First-principles data

| Compound | Case | Functional | Remark | Result |
|---|---|---|---|---|
| β-Si3N4 (0001) facet functionalized with NH2 at 6.0/nm² and NH at 6.0/nm² | Si atom (in H7HfIN3Si; bonded to 2 H, N and I) of the adsorbed product of the step Hf-N-H* + SiH2I2 → Hf-N-SiH2I* + HI (earlier: HfCl4 binds at N-H and loses Cl as HCl, then NH3 replaces the grafted group's Cl with NH2, releasing HCl (three times)), coverage = 0.67/nm2 | HSE06 ΔSCF on r2SCAN+rVV10 geometries | its lab check passed, but had no case like this; the product may have lower forms | silicon 2p3/2 ionisation energy referred to the adsorbate-free surface's vacuum level after calibration against a single measured line 105.06 eV; E_B(Si 2p3/2) − E_B(substrate Si 2p3/2) 0.38 eV |
| α-cristobalite SiO2(101) with 4.9 F per nm² | Si atom (bonded to N and 3 C) of intact adsorbed SiMe3(NMe2), coverage 0.61 per nm² | PBEsol ΔSCF on r2SCAN+rVV10 geometries | its lab check passed, but had no case like this | silicon 2p3/2 ionisation energy referred to the adsorbate-free surface's vacuum level after calibration against a single measured line 107.12 eV; E_B(Si 2p3/2) − E_B(substrate Si 2p3/2) -2.39 eV |
| clean CoSi2(111) surface with Si–Co–Si trilayer termination | surface Si atom (bonded to 3 Co and Si, and to O of the adsorbate; level with the adsorbate-free surface's top heavy atom) beside intact adsorbed CO2, coverage = 0.91/nm2 | r2SCAN ΔSCF on r2SCAN+rVV10 geometries | its lab check passed, but had no case like this | BE(Si 2p3/2) relative to the Fermi edge with single-line experimental calibration 99.75 eV; E_B(Si 2p3/2) − E_B(substrate Si 2p3/2) 0.36 eV; ΔBE_initial(Si 2p3/2) vs. substrate peak 0.38 eV; Si 2p3/2 final-state shift vs. the substrate line -0.02 eV |
| bare NiSi(010), in the setting Pnma, whose b is the shortest axis | surface Si atom (bonded to H, 4 Ni and Si; 0.1 Å above the adsorbate-free surface's top heavy atom) beside reacted GeH4 (split into GeH3 (on Ni and Si) and H (on Si)), coverage 0.89 per nm² | PBEsol ΔSCF on r2SCAN+rVV10 geometries | its lab check passed, but had no case like this; the thin slab distorts; the surface is metastable, as it has a lower form; other products may be lower | BE(Si 2p3/2) relative to the Fermi edge with single-line experimental calibration 99.36 eV; E_B(Si 2p3/2) − E_B(substrate Si 2p3/2) -0.40 eV |